DFT results

Crystal & System & Method & Remark & Result \\
\hline
bare rutile SnO2(110) & ordered monolayer of the carboxylic acid C3H6O2 (R-COOH → RCOO* + H*, R = ethyl, H* on a surface anion) & optB88-vdW on rev-vdW-DF2 geometries & not checked against measurements; sensitive to the slab's thickness; a small difference, which magnifies errors; at one density or more, not every molecule is bonded to the surface; at one density or more, protons moved, so the layer isn't quite the equation's product & ΔE per added molecule (3.11 → 4.66 molecules/nm², ΔE < 0 favorable) -1.0 eV \\
clean RuO2(110) surface & ordered monolayer of the sulfonic acid C8H18O3S (R-SO3H → RSO3* + H*, R = octyl, H* on a surface anion) & rev-vdW-DF2 & not checked against measurements; r2SCAN+rVV10's magnetism here may be an artefact; a small difference, which magnifies errors; at one density or more, not every molecule is bonded to the surface; at one density or more, protons moved, so the layer isn't quite the equation's product; at one density or more, without spin, though the layer may be magnetic & ΔE per added molecule (3.40 → 5.10 molecules/nm², ΔE < 0 favorable) -1.4 eV \\
bare Ir(111) & ordered monolayer of the phosphonic acid C7H9O3P (R-PO(OH)2 → RPO3H* + ½ H2, R = benzyl) & rev-vdW-DF2 & not checked against measurements; a thicker slab probably binds a little more strongly; a small difference, which magnifies errors & ΔE per added molecule (3.93 → 4.49 molecules/nm², ΔE < 0 favorable) -0.3 eV; ΔE per added molecule (4.49 → 5.24 molecules/nm², ΔE < 0 favorable) -0.2 eV \\
pristine (10-10) surface of wurtzite ZnO & ordered monolayer of the carboxylic acid C7H6O2 (R-COOH → RCOO* + H*, R = phenyl, H* on a surface anion) & rev-vdW-DF2 & not checked against measurements; a small difference, which magnifies errors & ΔE per added molecule (2.39 → 2.98 molecules/nm², ΔE < 0 favorable) -2.8 eV; ΔE per added molecule (2.98 → 3.98 molecules/nm², ΔE < 0 favorable) -1.6 eV \\
surface-hydroxylated alpha-Al2O3(0001) with bridged OH groups at an areal density of 15.3 nm⁻² & ordered monolayer of the silanetriol C11H24O3Si (O-H* + R-Si(OH)3 → O-Si(OH)2R* + H2O, R = undec-10-enyl) & rev-vdW-DF2 & not checked against measurements; the silanes aren't cross-linked; a small difference, which magnifies errors & ΔE per added molecule (3.41 → 5.11 molecules/nm², ΔE < 0 favorable) 0.0 eV \\
bare Al(111) & ordered monolayer of the phosphonic acid C18H39O3P (R-PO(OH)2 → RPO3* + H2, R = octadecyl) & BEEF-vdW on rev-vdW-DF2 geometries & not checked against measurements; a thicker slab binds a little more weakly; a small difference, which magnifies errors; at one density or more, the molecules pull a cation off the surface, and may etch it & ΔE per added molecule (4.15 → 4.84 molecules/nm², ΔE < 0 favorable) -8.0 eV \\
bare Pt(111) & ordered monolayer of the carboxylic acid C13H10O2 (R-COOH → RCOO* + ½ H2, R = biphenyl-4-yl) & rev-vdW-DF2 & not checked against measurements; a small difference, which magnifies errors & ΔE per added molecule (3.75 → 4.28 molecules/nm², ΔE < 0 favorable) -1.6 eV; ΔE per added molecule (4.28 → 5.00 molecules/nm², ΔE < 0 favorable) -0.9 eV \\
clean AlN(10-10) surface & ordered monolayer of the carboxylic acid C7H6O2 (R-COOH → RCOO* + H*, R = phenyl, H* on a surface anion) & rev-vdW-DF2 & not checked against measurements; a small difference, which magnifies errors & ΔE per added molecule (2.59 → 3.24 molecules/nm², ΔE < 0 favorable) -5.0 eV; ΔE per added molecule (3.24 → 4.32 molecules/nm², ΔE < 0 favorable) -2.7 eV \\
4H-SiC(0001), with one OH on each top Si atom & ordered monolayer of the aminosilane C15H35NOSi (O-H* + R-SiMe2(NMe2) → O-SiMe2R* + HNMe2, R = 11-hydroxyundecyl) & r²SCAN+rVV10 on rev-vdW-DF2 geometries & not checked against measurements; on the hexagonally stacked one of this polytype's two terraces; a small difference, which magnifies errors; at one density or more, the reference surface relaxed to a lower form & ΔE per added molecule (2.04 → 2.44 molecules/nm², ΔE < 0 favorable) -0.9 eV \\
clean NiAl(110) surface & ordered monolayer of the phosphonic acid C12H24F3O3P (R-PO(OH)2 → RPO3H* + ½ H2, R = 12,12,12-trifluorododecyl) & r²SCAN+rVV10 on rev-vdW-DF2 geometries & not checked against measurements; a small difference, which magnifies errors & ΔE per added molecule (2.89 → 3.46 molecules/nm², ΔE < 0 favorable) -2.9 eV; ΔE per added molecule (3.46 → 4.33 molecules/nm², ΔE < 0 favorable) -3.8 eV \\
bare anatase TiO2(101) & ordered monolayer of the carboxylic acid C13H23F3O2 (R-COOH → RCOO* + H*, R = 12,12,12-trifluorododecyl, H* on a surface anion) & BEEF-vdW on rev-vdW-DF2 geometries & not checked against measurements; a small difference, which magnifies errors; at one density or more, protons moved, so the layer isn't quite the equation's product & ΔE per added molecule (3.45 → 3.88 molecules/nm², ΔE < 0 favorable) -0.6 eV \\
bare Ta(110) surface & ordered monolayer of the carboxylic acid C12H24O3 (R-COOH → RCOO* + ½ H2, R = 11-hydroxyundecyl) & BEEF-vdW on rev-vdW-DF2 geometries & not checked against measurements; a small difference, which magnifies errors; at one density or more, a carboxylate has bent over, and binds through its carbon too & ΔE per added molecule (3.72 → 4.35 molecules/nm², ΔE < 0 favorable) -3.1 eV; ΔE per added molecule (4.35 → 5.21 molecules/nm², ΔE < 0 favorable) -2.8 eV \\
bare Rh(111) surface & ordered monolayer of the alcohol C18H38O (R-OH → RO* + ½ H2, R = octadecyl) & rev-vdW-DF2 & not checked against measurements; a small difference, which magnifies errors & ΔE per added molecule (4.02 → 4.60 molecules/nm², ΔE < 0 favorable) -1.3 eV; ΔE per added molecule (4.60 → 5.36 molecules/nm², ΔE < 0 favorable) -0.6 eV \\
bare Ru(0001) surface & ordered monolayer of the sulfonic acid C10H5F17O3S (R-SO3H → RSO3* + ½ H2, R = 1H,1H,2H,2H-perfluorodecyl) & BEEF-vdW on rev-vdW-DF2 geometries & not checked against measurements; a small difference, which magnifies errors & ΔE per added molecule (2.27 → 2.65 molecules/nm², ΔE < 0 favorable) -3.5 eV; ΔE per added molecule (2.65 → 3.17 molecules/nm², ΔE < 0 favorable) -2.6 eV \\
bare Ag(111) surface & ordered monolayer of the carboxylic acid C12H25NO2 (R-COOH → RCOO* + ½ H2, R = 11-aminoundecyl) & r²SCAN+rVV10 on rev-vdW-DF2 geometries & not checked against measurements; a small difference, which magnifies errors & ΔE per added molecule (3.97 → 4.63 molecules/nm², ΔE < 0 favorable) -1.0 eV; ΔE per added molecule (4.63 → 5.56 molecules/nm², ΔE < 0 favorable) -2.2 eV \\
unpassivated (110) face of rutile-structured GeO2 & ordered monolayer of the amine C6H7N (R-NH2 → RNH2*, R = phenyl) & r²SCAN+rVV10 on rev-vdW-DF2 geometries & not checked against measurements; sensitive to the slab's thickness; a small difference, which magnifies errors; at one density or more, not every molecule is bonded to the surface & ΔE per added molecule (2.80 → 3.74 molecules/nm², ΔE < 0 favorable) -0.9 eV; ΔE per added molecule (3.74 → 4.20 molecules/nm², ΔE < 0 favorable) -0.4 eV \\